TiAl2Cl8 [C2/c] by DD-PBE0 → calculated gap between the highest occupied and lowest unoccupied levels 4.232 eV, highest spin magnetic moment among all atomic sites 1.667 μ_B
NbMnRuIr [F-43m] by HSE06 → calculated energy band gap 0.0 eV
Cs2CdS2 [Ibam], Cl substituting for S (ClS), site fraction 1/12 by r2SCAN+D3(BJ)-ATM → net spin magnetization integrated over the cell 1 μ_B, highest spin magnetic moment among all atomic sites 0.179 μ_B
Zr4Sn4Fe2CoNi [P4] by PBEsol → net spin moment 0.1 μ_B/atom
VCrFeSi [F-43m] by PBEsol → a 5.631 Å
Ga4Al2PAs5 [R3], neutral Ga-on-P antisite (GaP), 48-atom simulation cell, with respect to the elemental phases by PBEsol+D3(BJ) (remark: doubtful: it includes the strain energy of another functional's geometry) → formation enthalpy 2.3 eV
ZrMnIn3 [P2/m] by PET-OMat-S (machine-learned potential) (remark: not the ground state) → compression modulus 67 GPa
MgPb2S3 [P-3m1] by HSE06 → V/N 23 Å³/atom
InGaAl10N10As2 [P1] by PET-OMat-S (machine-learned potential) → compression modulus 136 GPa
GaAl3As2P2 [Pm] by r²SCAN → V/N 22 Å³/atom
V2NiAu [P4/mmm], neutral missing Au atom (Va(Au)), cell size N_atoms = 32 by r²SCAN → mean radial displacement of the defect's first coordination shell (positive outward) -0.078 Å, largest displacement magnitude among host-lattice atoms 0.104 Å
LaYAu4, (101) film, about 10 Å thick by HSE06 (remark: doubtful) → DOS near E_F (about ±0.2 eV) 0.392 states/eV per atom
NbNi2Zn3 [P4/mmm] by PBEsol → lowest zone-center optical phonon frequency (negative if imaginary) 119.4 cm^-1
SrCaCu2F8 [I-4], Ga substituting for Cu (GaCu) (site 2 of 2), site fraction 1/8 by PBEsol → net spin magnetization integrated over the cell 6 μ_B, highest spin magnetic moment among all atomic sites 0.672 μ_B
RuIr2Cu2Al4 [C2], Au substituting for Ru (AuRu), site fraction 1/4 by r²SCAN → DOS near E_F (about ±0.4 eV) 0.544 states/eV per atom
LiHTe [Pmc21], P substituting for Te (site 2 of 2), 25% P by PBEsol → mean shortest interatomic distance from the doping site 1.443 Å, ΔV_atom/V_atom -16.94 %
Cr2NiB2 [P4/mbm], neutral Cr-on-Ni antisite (CrNi), 40-atom simulation cell, with respect to the elemental phases by AM05 (remark: doubtful: it includes the strain energy of another functional's geometry) → formation enthalpy -0.3 eV
KRb2Ag3O6 [P2/m] by vdW-DF-C09 → formation energy referenced to the Pmmm phases of RbAgO2 and KAgO2 2.554 meV atom⁻¹
PbCd3S4 [Cm], Se substituting for S (next to 3 Cd), 1 in 16 by r2SCAN+rVV10 (remark: doubtful: it includes the strain energy of another functional's geometry) → ΔE_sub 0.3 eV
TbRh2Ge2 [I4/mmm] by r²SCAN → DOS near E_F (about ±0.2 eV) 0.672 states/eV per atom, spin polarization around the Fermi energy -28.30 %, highest spin magnetic moment among all atomic sites 6.022 μ_B [expt.: ordered moment = 9.4 μB (for Tb)]
Ni5Ge [Cmmm], (010) surface, 20.7 Å film by HISS (remark: doubtful: the cells may be in different spin or electronic states, so their differences needn't come from the stated change) → electron work function 4.3 eV
GdAl3C3 [P6_3/mmc], neutral missing Al atom (VAl) (3-fold site), cell size N_atoms = 42 by PBEsol → mean radial displacement of the defect's first coordination shell (positive outward) 0.089 Å, largest displacement magnitude among host-lattice atoms 0.100 Å
Bi3S4 [R-3m], sheet, 1 layer by LDA → calculated energy band gap 0.0 eV
Ba2MgS2I2(100) [I4/mmm], d_slab = 7.4 Å by WC → electron affinity 2.1 eV
Ba5Ta3NbO15 [P3m1] by PBEsol → effective mass of electrons 0.84 m0
Ba5Mg4In4 [P-1], neutral H in an interstitial position (H(i)), cell size N_atoms = 26 by r2SCAN+SOC → DOS near E_F (about ±0.4 eV) 0.728 states/eV per atom
Ta4Nb2TiC7 [Cm], neutral missing C atom (VC) (site 7 of 7), 42-atom simulation cell, with respect to the elemental phases by PET-OMAD-S (machine-learned potential) → formation enthalpy 0.4 eV
Ti4MoBi [C2/m], Sb substituting for Bi, 1 in 6 by PBEsol → DOS near E_F (about ±0.4 eV) 0.889 states/eV per atom
KCdBiCl6 [P312] by MACE-MPA-0 (machine-learned potential) → E_f -1.4 eV/atom
Ti3Mo4RuN8 [Cm] by r2SCAN+D3(BJ) → DOS near E_F (about ±0.4 eV) 0.336 states/eV per atom
Sn2S3 [P21/m], sheet, 2 layers by r2SCAN+rVV10 → calculated minimum vertical band gap 1.296 eV
Rb4HfTe4 [I-42m], (110) surface, 10.5 Å film by r²SCAN → E_surf 0.2 J/m²